Computed values

## Pd2Ge (I4/mmm)
HSE06 hybrid DFT results
average DOS within approximately ±0.4 eV of the Fermi level: 0.269 states/eV per atom

## Ta2NbW4 (Cm), Zr dopant on a Ta site (ZrTa) (8-fold site), substituted fraction x = 1/8
HSE06 hybrid DFT results
average DOS within approximately ±0.4 eV of the Fermi level: 0.594 states/eV per atom

## Ti2MnFe (Fm-3m), neutral Ti vacancy (VTi), 32 atoms/cell
DFT (PBEsol) results
average DOS within approximately ±0.4 eV of the Fermi level: 0.943 states/eV per atom
spin polarisation in the vicinity of the Fermi level: -36.19 %
cell spin magnetic moment: 7.063 μ_B
largest atomic spin magnetic moment: 1.131 μ_B

## Hf2Ti2C3N (R-3m)
DFT (PBEsol) results
average DOS within approximately ±0.4 eV of the Fermi level: 0.242 states/eV per atom